Calculated properties

Q: What does TM give for BaSrAuP (F-43m)?
A: The hole effective mass (harmonic mean over directions) is 0.238 m0.

Task: estimate the r²SCAN result for monoclinic sodium hydrogen selenide (NaHSe) (C2, No. 5) (remark: doubtful).
Answer: hole effective mass (harmonic mean over directions) 1.443 m0

Task: estimate the OFR2 result for cubic CaSrSi (F$\bar{4}$3m, No. 216).
Answer: hole effective mass (harmonic mean over directions) 0.598 m0

Task: estimate the GGA-PBEsol result for monoclinic ZrAuPO$_5$ (C2/c, No. 15) (remark: doubtful).
Answer: hole effective mass (harmonic mean over directions) 3.383 m0

Task: estimate the DFT-LDA result for tetragonal PbCd$_2$S$_2$Te (I$\bar{4}$m2, No. 119) (remark: doubtful).
Answer: hole effective mass (harmonic mean over directions) 0.568 m0

Q: What does GGA-PBEsol give for rhombohedral Sc$_2$Cd$_2$O$_5$ (R3m, No. 160)?
A: The hole effective mass (harmonic mean over directions) is 0.858 m0.

Q: What does r²SCAN+D3(BJ) give for monoclinic In$_4$O$_4$I$_3$Br (Cm, No. 8)?
A: The hole effective mass (harmonic mean over directions) is 0.669 m0.

Task: estimate the GGA-PBEsol result for In2CrN3 (C2/m) (remark: doubtful: the gap is so narrow that the bands may be inverted).
Answer: hole effective mass (harmonic mean over directions) 0.863 m0

Task: estimate the rev-vdW-DF2 result for Sr2ThAg2S5 (C2/m).
Answer: hole effective mass (harmonic mean over directions) 0.766 m0

Q: What does TASK give for monoclinic Ac$_4$N$_2$O$_3$ (C2/m, No. 12) (remark: doubtful)?
A: The hole effective mass (harmonic mean over directions) is 2.509 m0.

Q: What does optB88-vdW give for rhombohedral IrKS$_2$ (R$\bar{3}$m, No. 166)?
A: The hole effective mass (harmonic mean over directions) is 0.908 m0, the shear modulus (VRH average) is 43.60 GPa, the Young's modulus (Voigt–Reuss–Hill average) is 109.6 GPa, the C$_{11}$ is 176.6 GPa and the C$_{12}$ is 50.47 GPa.

Task: estimate the DFT-LDA result for monoclinic Cd$_2$Si$_2$P$_3$As (C2, No. 5).
Answer: hole effective mass (harmonic mean over directions) 0.222 m0

Task: estimate the r²SCAN result for orthorhombic AlGa$_2$In$_2$Sb$_5$ (Imm2, No. 44).
Answer: hole effective mass (harmonic mean over directions) 0.072 m0

Task: estimate the GGA-PBEsol result for tetragonal BeK$_2$GeTe$_4$ (I$\bar{4}$, No. 82).
Answer: hole effective mass (harmonic mean over directions) 0.428 m0, C$_{11}$ 49.39 GPa, C$_{12}$ 19.18 GPa, C$_{13}$ 15.39 GPa and C$_{33}$ 20.50 GPa

Q: What does GGA-PBEsol give for monoclinic Be$_2$Rb$_2$Br$_5$Cl (Cm, No. 8)?
A: The hole effective mass (harmonic mean over directions) is 1.560 m0, the frequency of the highest optical mode at Γ in the computed cell is 549.1 cm⁻¹ and the mixing energy relative to RbBeCl$_3$ and RbBeBr$_3$ in the Cmc21 structure is 0.118 meV/atom.

Task: estimate the GGA-PBEsol result for orthorhombic Al$_3$PAsSb (C222, No. 21).
Answer: hole effective mass (harmonic mean over directions) 0.241 m0, shear modulus (VRH average) 36.37 GPa, Young's modulus (Voigt–Reuss–Hill average) 92.81 GPa, polycrystalline Poisson's ratio ν (Hill average) 0.276 and Vickers hardness (empirical model) 5.492 GPa